Q: What does PBEsol give for BaCaAsBr (R$\bar{3}$m)?
A: The ΔE$_f$ is -1.62 eV per atom.

Task: estimate the BEEF-vdW result for Cu$_6$Ge (R$\bar{3}$m).
Answer: ΔE$_f$ 0.03 eV per atom

Task: estimate the PBEsol result for CaTiF6 (Fm-3m).
Answer: ΔE$_f$ -3.66 eV per atom

Q: What does rev-vdW-DF2 give for manganese disulfide (R$\bar{3}$m)?
A: The ΔE$_f$ is -0.69 eV per atom.
In the lab, MnS2 (hauserite, Pa-3) shows a formation enthalpy of -223.8 kJ/mol (298.15 K).

Q: What does r²SCAN give for HfTa$_2$AlC$_4$ (P1) (P1 order with 50% unlike pairs)?
A: The ΔE$_f$ is -0.62 eV per atom.

Q: What does TM give for Mg$_5$RhZn (P4/mmm)?
A: The ΔE$_f$ is -0.08 eV per atom.

Task: estimate the r²SCAN result for Au$_4$AlGa$_3$Te$_8$ (P1) (remark: doubtful: it includes the strain energy of another functional's geometry).
Answer: ΔE$_f$ -0.28 eV per atom

Task: estimate the LAK result for La$_2$MnAlO$_6$ (P4/mmm) (remark: doubtful: it includes the strain energy of another functional's geometry).
Answer: ΔE$_f$ -3.32 eV per atom

Q: What does PET-OMat-S (machine-learned potential) give for ZrIrCuIn (F$\bar{4}$3m)?
A: The ΔE$_f$ is -0.42 eV per atom.

Q: What does PBEsol give for CsTaSb$_2$O$_8$ (C2/m)?
A: The ΔE$_f$ is -1.78 eV per atom.

Task: estimate the rMS-RPBEl result for SrMg5Sn2O (Cm).
Answer: ΔE$_f$ -0.61 eV per atom

Task: estimate the PBEsol result for Ca$_2$Ni$_3$PdGe$_2$P$_2$ (C2).
Answer: ΔE$_f$ -0.78 eV per atom

Task: estimate the LDA result for Cd$_3$Hg$_2$S$_4$Se (I$\bar{4}$m2) (remark: doubtful: it includes the strain energy of another functional's geometry).
Answer: ΔE$_f$ -0.46 eV per atom

Task: estimate the BEEF-vdW result for NbSnPtTe$_6$ (R3).
Answer: ΔE$_f$ -0.23 eV per atom

Task: estimate the PBEsol result for PdInF6 (P2/c).
Answer: ΔE$_f$ -1.82 eV per atom

Q: What does LDA give for PbCdTe2 (P3m1)?
A: The ΔE$_f$ is -0.19 eV per atom.

Q: What does r²SCAN give for CsMnFeCl$_6$ (P$\bar{3}$1c) (remark: not the ground state)?
A: The ΔE$_f$ is -1.57 eV per atom.

Q: What does RPA@r²SCAN give for V5CoSi2 (P-4m2)?
A: The ΔE$_f$ is -0.43 eV per atom.

Task: estimate the SOGGA result for In$_7$N$_3$P$_3$As (Imm2) (remark: doubtful: it includes the strain energy of another functional's geometry).
Answer: ΔE$_f$ 0.03 eV per atom

Q: What does LDA give for Mo$_2$Ti$_2$S$_3$Te$_5$ (P3m1) (remark: doubtful: it includes the strain energy of another functional's geometry)?
A: The ΔE$_f$ is -0.67 eV per atom.

Task: estimate the SCAN+rVV10 result for HfMoSi$_3$C$_5$ (P3m1).
Answer: ΔE$_f$ -0.04 eV per atom

Q: What does r²SCAN+D3(BJ) give for Ni2TeSe3 (C2/m)?
A: The ΔE$_f$ is -0.32 eV per atom.

Q: What does PBEsol give for SnSi$_2$ (I4/mmm)?
A: The ΔE$_f$ is 0.29 eV per atom.

Q: What does HSE06 give for K$_2$AgAuSe$_2$ (P$\bar{6}$m2)?
A: The ΔE$_f$ is -0.77 eV per atom.

Q: What does MACE-MPA-0+D3(BJ) (machine-learned potential) give for La$_2$SeO$_5$ (Aem2)?
A: The ΔE$_f$ is -2.81 eV per atom.

Task: estimate the HSE06 result for Au$_2$CuIn (Fm$\bar{3}$m) (remark: doubtful: it includes the strain energy of another functional's geometry).
Answer: ΔE$_f$ -0.14 eV per atom

Task: estimate the PET-OMat-S (machine-learned potential) result for Nb$_2$Mn$_4$GeSi (P4/mmm).
Answer: ΔE$_f$ -0.21 eV per atom

Q: What does PBEsol give for ZrMoSi (P$\bar{6}$2m)?
A: The ΔE$_f$ is -0.69 eV per atom.

Task: estimate the r²SCAN+D3(BJ) result for Sc$_2$TiN$_3$ (Cmmm).
Answer: ΔE$_f$ -2.18 eV per atom

Q: What does HSE06 give for Ta$_3$CuAu$_2$Zn$_6$ (Cmmm)?
A: The ΔE$_f$ is -0.11 eV per atom.

Task: estimate the r²SCAN+D3(BJ) result for Hf3Te2Se (C2/m).
Answer: ΔE$_f$ -0.93 eV per atom

Q: What does GAM give for C$_6$H$_4$BrNO (P2$_1$) (remark: doubtful: it includes the strain energy of another functional's geometry)?
A: The ΔE$_f$ is -0.03 eV per atom.